Calculations on Y_{B} in zinc-blende BP (space group F4̄3m) (charge +2, Y relaxed off the site, no free-carrier scattering) with r2SCAN + T-matrix and Boltzmann transport (remark: this method missed its lab check on dopants that give free carriers; rough, as its electronic state depends on the k-points; rough, as an atom is too loosely held to be harmonic; sensitive to a small gap between the defect's levels; its structure depends on the supercell's size) yield a threshold defect concentration (10% decrease in lattice thermal conductivity κ_lat, 300 K) of 9.2e+17 cm^-3 and a threshold defect concentration (50% decrease in lattice thermal conductivity κ_lat, 300 K) of 1.6e+19 cm^-3.
With HSE06-D3(BJ)//r2SCAN+rVV10 with a ωB97M-V cluster correction, we obtain for the etch step (*Ge)SiH2(OH) → *GeH + SiH(OH)(g) (SiH(OH) leaving) on Ge(111), with one H on each top Ge atom (1.25 nm² cell) (remark: r2SCAN+rVV10 missed its lab check on barriers; the products lie above the transition state; the saddle covers only part of the step) an activation energy of 2.20 eV and an overall activation energy (maximum energy rise from any state to any later state, desorption included) of 2.32 eV.
With r2SCAN, we obtain for an isolated [21̄1̄0] nanowire with a diameter of 0.81 nm, made of NTa₂ (space group P3̄m1) (12 atoms per repeat, as Ta8N4) (remark: magnetic here, unlike the bulk, perhaps spuriously) a mean change in bond length after relaxation, relative to the as-cut structure of -2.2 % and a maximum internuclear distance across the wire of 7.0 Å.
With harmonic transition-state theory on RPBE//rev-vdW-DF2, we obtain for the splitting of surface-bound CH₄ into surface-bound CH₃ and one hydrogen adatom on the molybdenum/silicon-terminated (110) face of tetragonal MoSi₂ a 300 °C reverse rate constant per site at unit coverages, log10(k/s⁻¹) of 9.9 and a log₁₀ of the surface reaction probability per collision from the gas phase at 300 °C of -11.5.